{"compound": "Ti2GeSi3", "space_group": "C222, no. 21", "system": "under uniaxial strain of +2.4% in the [001] direction", "method": "LDA", "calculated energy gap [eV]": 0.00}
{"compound": "ZnCdO2", "space_group": "P3m1, no. 156", "system": "(0001) in-plane biaxial strain of +1.5%", "method": "HSE06", "calculated energy gap [eV]": 1.48}